Simulation summary

Within r²SCAN, Au4Ho [I4/m, no. 87] is found to have a mean net atomic charge of Ho from Bader analysis of 1.76 e and a mean net atomic charge of Au from Bader analysis of -0.44 e. Within r²SCAN, SnIn2AuBa [I4mm, no. 107] is found to have a mean net atomic charge of Ba from Bader analysis of 1.29 e, a mean net atomic charge of Au from Bader analysis of -1.12 e, a mean net atomic charge of In from Bader analysis of 0.18 e and a mean net atomic charge of Sn from Bader analysis of -0.53 e. Mn3CoNa3S8 [R-3m, no. 166] was studied in r²SCAN, where its mean net atomic charge of Na from Bader analysis equals 0.85 e, its mean net atomic charge of Co from Bader analysis equals 0.86 e, its mean net atomic charge of Mn from Bader analysis equals 1.36 e and its mean net atomic charge of S from Bader analysis equals -0.94 e. BiAu [Fm-3m, no. 225] was studied in r2SCAN+rVV10, where its mean net atomic charge of Au from Bader analysis equals -0.61 e and its mean net atomic charge of Bi from Bader analysis equals 0.61 e.